Computed values

NH2/NH-terminated amorphous Si3N4 (4.3 NH2/nm², 4.3 NH/nm²), reaction N-H* + HfCp(NMe2)3 → N-Hf(C5H5)(NMe2)2* + HNMe2 (HfCp(NMe2)3 = (cyclopentadienyl)tris(dimethylamido)hafnium), 1.16 nm² cell by optB88-vdW//r²SCAN+rVV10 (remark: r2SCAN+rVV10 missed its lab check on barriers; a lower, reacted state exists; its edge-sharing tetrahedra may be unusually reactive; one patch of a glass that a learned potential made; the slab has a lower form) → E_a from the adsorbed state 0.67 eV
non-crystalline SiO2 with 4.1 surface OH groups per square nanometer, bis(N,N'-diisopropylacetamidinato)manganese adsorbed on a full inhibitor layer of (dimethylamino)trimethylsilane (bound by SiMe3(NMe2) + H* → SiC3H9* + C2H7N; 2.8 per nm²), 1.45 nm² cell, gas at 10 Pa by transition-state theory on ωB97M-V//r²SCAN+rVV10 (remark: not checked against measurements; one patch of a glass that a learned potential made; the slab has a lower form; with estimated vibrations) → log10 of the fractional coverage of physisorbed or chemisorbed intact molecules in equilibrium with the gas at 250 °C, not counting reactions -6.6
pristine Cu(111), reaction Ru(chd)(CO)3 → Ru(CO)3* + chd* (Ru(chd)(CO)3 = tricarbonyl(1,3-cyclohexadiene)ruthenium) at a full inhibitor layer of butanethiol (bound by BuSH → C4H9S* + ½ H2; 6.1 per nm²), 1.48 nm² cell, gas at 10 Pa by transition-state theory on r²SCAN+rVV10 (remark: not checked against measurements; a surface atom is drawn up, over an unknown barrier; from a constrained structure, not a true saddle; its electronic state is in doubt; the final products' energy is unknown; the top may be a constrained point on the way into the layer; with estimated vibrations) → log10 of the site-normalized net reaction rate in s⁻¹ at 150 °C, with competing channels neglected -44.0, log10 of the site-normalized net reaction rate in s⁻¹ at 250 °C, with competing channels neglected -35.9, log10 of the site-normalized net reaction rate in s⁻¹ at 350 °C, with competing channels neglected -30.4
Co native oxide surface model: wurtzite CoO(0001), 5.7 OH/nm², all bridging, reaction O-[C6H11]* + Hf(NMe2)4 → O-Hf(NMe2)3* + [C6H11]NMe2* (Hf(NMe2)4 = tetrakis(dimethylamido)hafnium) at a full inhibitor layer of 3-hexyne (bound by hexyne + H* → C6H11*; 2.8 per nm²), 1.40 nm² cell, gas at 10 Pa by transition-state theory on optB88-vdW//r²SCAN+rVV10 (remark: not checked against measurements; from a constrained structure, not a true saddle; other bonds change too; the final products' energy is unknown; this method nearly closes the oxide's gap; with estimated vibrations) → log10 of the site-normalized net reaction rate in s⁻¹ at 150 °C, with competing channels neglected -42.8, log10 of the site-normalized net reaction rate in s⁻¹ at 250 °C, with competing channels neglected -35.7, log10 of the site-normalized net reaction rate in s⁻¹ at 350 °C, with competing channels neglected -30.8
Ru(C6H6)(chd)-exposed amorphous Al2O3 (7.2 OH·nm⁻²) carrying O-Ru(C6H6)(chd·H)* from reaction with O-H*, H2 adsorbed, 1.11 nm² cell by r²SCAN+rVV10 (remark: one patch of a glass that a learned potential made; the slab has a lower form) → d(H_ads–O_surf), shortest 2.74 Å, q_Bader of the adsorbed molecule -0.01 e
bare TiN(100) surface, tricarbonyl(trimethylenemethane)ruthenium adsorbed on a full inhibitor layer of diethyl sulfide (bound by Et2S → C2H5S* + C2H5*; 2.2 per nm²), less one molecule per cell,, 1.78 nm² cell by r²SCAN+rVV10 (remark: not checked against measurements) → E_ads of the molecule (negative = bound) -1.13 eV
bare W(110), reaction SiH3(NiPr2) → SiH2(NiPr2)* + H* (SiH3(NiPr2) = (diisopropylamino)silane) at a full inhibitor layer of aniline (bound by aniline → C6H6N* + ½ H2; 2.7 per nm²), 1.48 nm² cell by r²SCAN+rVV10 (remark: an unconfirmed saddle) → reacting Si-H distance at the transition state 1.74 Å, reacting Si-W distance at the transition state 2.53 Å, reacting H-W distance at the transition state 2.37 Å
non-crystalline HfO2 with 6.7 surface OH groups per square nanometer, reaction [C2H5O]* + Hf(MeCp)2Me(OMe) → Me* + [C2H5O]Hf(MeCp)2(OMe) (Hf(MeCp)2Me(OMe) = methoxo(methyl)bis(methylcyclopentadienyl)hafnium) at a full inhibitor layer of ethanol (bound by EtOH + OH* → C2H5O* + H2O; 5.9 per nm²), less one molecule per cell,, 1.19 nm² cell by r²SCAN+rVV10 (remark: not checked against measurements; one patch of a glass that a learned potential made) → adsorbed-product state energy with respect to the isolated reactants -0.67 eV, ΔE, separated reactants → separated products 0.35 eV
Cu2O(100) with 5.6 bridging OH/nm² standing in for copper's native oxide, carrying the product of the reaction O-H* + MoOF4 → O-MoOF3* + HF, reaction MoOF3* + H2 → MoHF3(OH)*, 1.43 nm² cell, gas at 10 Pa by transition-state theory on r²SCAN+rVV10 (remark: not checked against measurements; the precursor's own reaction is doubtful; the product can fall back, so it assumes a further step that takes 1 s; with estimated vibrations) → log10 of the site-normalized net reaction rate in s⁻¹ at 150 °C, with competing channels neglected -24.6, log10 of the site-normalized net reaction rate in s⁻¹ at 250 °C, with competing channels neglected -22.1, log10 of the site-normalized net reaction rate in s⁻¹ at 350 °C, with competing channels neglected -20.4, log10 of the site-normalized net reaction rate in s⁻¹ at 450 °C, with competing channels neglected -19.3
pristine Ru(0001), H2 adsorbed on a full inhibitor layer of 1-hexyne (bound by BuCCH → C6H9* + ½ H2; 6.3 per nm²), 1.57 nm² cell by transition-state theory on r²SCAN+rVV10 (remark: this method missed its lab check on layers' densities and losses) → log10 of the prefactor of molecular desorption in s⁻¹ at 250 °C 11.6, log10 of the rate coefficient for molecular desorption in s⁻¹ at 150 °C 12.2, log10 of the rate coefficient for molecular desorption in s⁻¹ at 250 °C 12.1, log10 of the rate coefficient for molecular desorption in s⁻¹ at 350 °C 12.0, log10 of the rate coefficient for molecular desorption in s⁻¹ at 450 °C 11.9
disordered RuO2 layer on Ru(0001), with 3.8 OH per nm² (a model of ruthenium's native oxide), reaction [C4H9S]* + HfCl4 → Cl* + [C4H9S]HfCl3 at a full inhibitor layer of butanethiol (bound by BuSH + OH* → C4H9S* + H2O; 3.8 per nm²), 1.57 nm² cell by rev-vdW-DF2//r²SCAN+rVV10 (remark: not checked against measurements; from a constrained structure, not a true saddle; its electronic state is in doubt; one patch of a glass that a learned potential made) → E_TS relative to the separated reactants 0.17 eV, E_a from the adsorbed state 1.24 eV
amorphous Ta2O5 with 4.7 OH per nm² on which Mo(cht)(CO)3 has adsorbed as Mo(cht)(CO)2* with release of CO, reaction Mo(cht)(CO)2* + H2 → Mo(cht)(CO)2(H2) (which leaves the surface), 1.27 nm² cell, gas at 10 Pa by transition-state theory on rev-vdW-DF2//r²SCAN+rVV10 (remark: not checked against measurements; one patch of a glass that a learned potential made; the slab has a lower form) → Arrhenius activation energy of the surface reaction starting from the adsorbed state at 250 °C 0.77 eV, log10(k/s⁻¹) from the adsorbed state at 250 °C 5.4, log10(k_rev/s⁻¹) at 250 °C 9.7, E_a for desorption of the gaseous product (Arrhenius, 250 °C) 0.88 eV, log10 k in s⁻¹ for the product desorption step at 250 °C 10.2, log10 of the reaction probability at 250 °C -8.8
amorphous WO3 with 4.1 OH per nm² (a model of tungsten's native oxide), carrying the product of O-H* + MoO2Br2 → O-MoO2Br* + HBr, H2 adsorbed, 1.46 nm² cell by transition-state theory on optB88-vdW//r²SCAN+rVV10 (remark: not checked against measurements; one patch of a glass that a learned potential made) → E_a(molecular desorption, 250 °C) in the Arrhenius rate law 0.05 eV, log10 of the rate coefficient for molecular desorption in s⁻¹ at 150 °C 11.9, log10 of the rate coefficient for molecular desorption in s⁻¹ at 250 °C 12.1, log10 of the rate coefficient for molecular desorption in s⁻¹ at 350 °C 12.2, log10 of the rate coefficient for molecular desorption in s⁻¹ at 450 °C 12.2
Si0.5Ge0.5(100) with Si-OH and Ge-H on every dimer, zigzagging between the two sides of the row, reaction O-H* + Ru(EtCp)2 → O-Ru(EtCp)* + EtCpH (Ru(EtCp)2 = bis(ethylcyclopentadienyl)ruthenium), 1.22 nm² cell by r²SCAN+rVV10 (remark: one random arrangement of the alloy) → product-state length of the newly formed Ru–O bond 1.91 Å
NH2/H-terminated Si(100)-(2×1) (one of each per dimer, all NH2 on the same side of the dimer row), reaction Ru(tmm)(CO)3 → Ru(tmm)(CO)2* + CO (Ru(tmm)(CO)3 = tricarbonyl(trimethylenemethane)ruthenium), 1.18 nm² cell, gas at 10 Pa by transition-state theory on HSE06-D3(BJ)//r²SCAN+rVV10 (remark: r2SCAN+rVV10 missed its lab check on sticking probabilities) → log10 of the site-normalized net reaction rate in s⁻¹ at 150 °C, with competing channels neglected -15.0, log10 of the site-normalized net reaction rate in s⁻¹ at 250 °C, with competing channels neglected -12.2, log10 of the site-normalized net reaction rate in s⁻¹ at 350 °C, with competing channels neglected -10.2, log10 of the site-normalized net reaction rate in s⁻¹ at 450 °C, with competing channels neglected -8.7
hydroxylated w-ZnO(0001) with 5.6 bridging OH nm⁻², reaction HfCl4 → HfCl3* + Cl* at a full inhibitor layer of (dimethylamino)trimethylsilane (bound by SiMe3(NMe2) + H* → SiC3H9* + C2H7N; 2.8 per nm²), 1.44 nm² cell by r²SCAN+rVV10 (remark: the polar slab has an unscreened field) → reacting Hf-O distance at the transition state 3.04 Å, reacting Cl-Zn distance at the transition state 2.95 Å, reacting Hf-Cl distance at the transition state 2.41 Å, reacting O-Zn distance at the transition state 2.10 Å
amorphous MoO3 with 4.1 OH per nm² (a model of molybdenum's native oxide), carrying the product of O-H* + Ru(tmm)(CO)3 → O-Ru(CO)3(tmm·H)*, reaction Ru(CO)3(tmm·H)* + H2 → RuH(CO)3(tmm·H)* + H* (with that H on an atom that held the fragment), 1.46 nm² cell, gas at 10 Pa by transition-state theory on rev-vdW-DF2//r²SCAN+rVV10 (remark: not checked against measurements; a lower path may exist; one patch of a glass that a learned potential made; the path was followed in a higher electronic state; the product can fall back, so it assumes a further step that takes 1 s; with estimated vibrations) → log10 of the site-normalized net reaction rate in s⁻¹ at 150 °C, with competing channels neglected -22.2, log10 of the site-normalized net reaction rate in s⁻¹ at 250 °C, with competing channels neglected -20.1, log10 of the site-normalized net reaction rate in s⁻¹ at 350 °C, with competing channels neglected -18.7, log10 of the site-normalized net reaction rate in s⁻¹ at 450 °C, with competing channels neglected -17.7
pristine Pt(111), reaction MoCl5 → MoCl4* + Cl* at a full inhibitor layer of pyridine (bound by pyridine → C5H4N* + ½ H2; 4.2 per nm²), 1.67 nm² cell by optB88-vdW//r²SCAN+rVV10 (remark: not checked against measurements; a product has no bond to the surface, and might desorb) → adsorbed-product state energy with respect to the isolated reactants -1.24 eV
pristine Mo(110), reaction Al(iBu)3 → Al(iBu)2* + iBu* (Al(iBu)3 = triisobutylaluminium) at a full inhibitor layer of aniline (bound by aniline → C6H6N* + ½ H2; 2.6 per nm²), less one molecule per cell,, 1.54 nm² cell, gas at 10 Pa by transition-state theory on optB88-vdW//r²SCAN+rVV10 (remark: not checked against measurements; with estimated vibrations) → Arrhenius activation energy of the surface reaction starting from the adsorbed state at 250 °C 0.40 eV, log10(k/s⁻¹) from the adsorbed state at 250 °C 8.0, log10(k_rev/s⁻¹) at 250 °C 8.6, log10(r_fwd / s⁻¹) per site at 250 °C, reverse reaction neglected 4.2
amorphous TiO2 with 4.1 OH per nm², reaction Ru(acac)2(CO)2 → Ru(acac)(CO)2* + acac* (Ru(acac)2(CO)2 = bis(acetylacetonato)dicarbonylruthenium), 1.46 nm² cell, gas at 10 Pa by transition-state theory on ωB97M-V//r²SCAN+rVV10 (remark: r2SCAN+rVV10 missed its lab check on sticking probabilities; a lower, reacted state exists; one patch of a glass that a learned potential made; the saddle may be that of another motion) → Arrhenius activation energy of the surface reaction starting from the adsorbed state at 250 °C 0.59 eV, log10(k/s⁻¹) from the adsorbed state at 250 °C 7.6, log10(k_rev/s⁻¹) at 250 °C 10.9, log10(r_fwd / s⁻¹) per site at 250 °C, reverse reaction neglected 3.7
pristine Rh(111), reaction C5H14NSi* → CH2* + C4H12NSi* at a full inhibitor layer of (dimethylamino)trimethylsilane (bound by SiMe3(NMe2) → SiC5H14N* + ½ H2; 2.0 per nm²), 0.99 nm² cell by transition-state theory on r²SCAN+rVV10 (remark: this method missed its lab check on layers' densities and losses; faster ways of decomposing weren't searched; r2SCAN+rVV10's magnetism here may be an artefact; the product can fall back, so it assumes a further step that takes 1 s; the products may lie far above their lowest places; with estimated vibrations) → log10 of the site-normalized net reaction rate in s⁻¹ at 150 °C, with competing channels neglected 5.2, log10 of the site-normalized net reaction rate in s⁻¹ at 250 °C, with competing channels neglected 4.1, log10 of the site-normalized net reaction rate in s⁻¹ at 350 °C, with competing channels neglected 3.4, log10 of the site-normalized net reaction rate in s⁻¹ at 450 °C, with competing channels neglected 2.8
bare C54-phase TiSi2(001), reaction C4H7O* + H2O → butanal + OH* at a full inhibitor layer of butanal (bound by butanal → C4H7O* + H*; 3.8 per nm²), 1.57 nm² cell, gas at 10 Pa by transition-state theory on optB88-vdW//r²SCAN+rVV10 (remark: r2SCAN+rVV10 missed its lab check on layers' densities and losses; the saddle covers only part of the step; the slab has a lower form) → Arrhenius activation energy of the surface reaction starting from the adsorbed state at 250 °C 0.03 eV, log10(k/s⁻¹) from the adsorbed state at 250 °C 10.7, log10(k_rev/s⁻¹) at 250 °C 5.2, log10 of the reaction probability at 250 °C -0.5
Co(0001), with a full layer of H in fcc hollows, tricarbonyl(trimethylenemethane)ruthenium adsorbed, 0.84 nm² cell, gas at 10 Pa by transition-state theory on optB88-vdW//r²SCAN+rVV10 (remark: not checked against measurements; another reaction may be faster) → log10 of the fractional coverage of physisorbed or chemisorbed intact molecules in equilibrium with the gas at 250 °C, not counting reactions -8.0
bare tetragonal W2N(001), of the β-Mo2N type versus methylated amorphous SiO2 (a model of SiOCH), with 2.8 Si-CH3 and 1.4 OH per nm², initial uptake of bis(ethylcyclopentadienyl)ruthenium with no inhibitor, precursor at 10 Pa by transition-state theory on optB88-vdW//r²SCAN+rVV10 (no better than guessing on published processes) (remark: r2SCAN+rVV10 missed its lab check on sticking probabilities; first steps on ideal surfaces, not a film's selectivity; one patch of a glass that a learned potential made; the slab has a lower form; the slab may have a lower form; this approach missed its lab check on selectivity; uptake on SiOCH may be too high; uptake on W2N(001) may be too high) → orders of magnitude in uptake-rate ratio, W2N(001) over SiOCH, at 250 °C 14.7, orders of magnitude in uptake-rate ratio, W2N(001) over SiOCH, at 350 °C 12.4
bare cubic TaN(100), distorted, reaction Mo(PhEt)2 → C16H19Mo* + H* (by C-H scission, with the H going to the surface's N; Mo(PhEt)2 = bis(ethylbenzene)molybdenum), 1.54 nm² cell by rev-vdW-DF2//r²SCAN+rVV10 (remark: r2SCAN+rVV10 missed its lab check on barriers; a higher saddle may lie on the way; a structure isn't fully relaxed; its electronic state is in doubt; the adsorbed molecule has a nearly broken bond; the ideal slab's distortion is peculiar to this cell) → E_a from the adsorbed state 0.67 eV